Computed values

Within PBE0-D3(BJ) on r2SCAN+rVV10 geometries, the reaction Al-O + H2S → Al-SH + H-O of one molecule with one Al-O bond in LaAlO3 glass (at one 1.73 Å bond picked for a low transition state, with the attacked Al bonded to 4 O, and the leaving O to 2 Al and 1 La at angles of 114° and 138° to the bond) (remark: the same calculation in r2SCAN+rVV10 missed its lab check on reaction energies; a learned potential made the glass; other bonds change too; the search is unsure in glasses with a metal; the attacked bond doesn't fully break; includes a lasting rearrangement of the glass) is found to have a reaction energy relative to the gas-phase molecule and the pristine glass (negative = exothermic) of -0.04 eV.
Al(CH3)3/Al-terminated Al3Ta(110) with an Ta precoverage of 17.9 nm⁻² (1.4 nm² cell) was studied in optB88-vdW//rev-vdW-DF2 (remark: the same calculation in rev-vdW-DF2 missed its lab check on clean surfaces; an adsorbed state may be short-lived; it may split as it lands), where its energy of adsorption (negative = exothermic) equals -2.94 eV.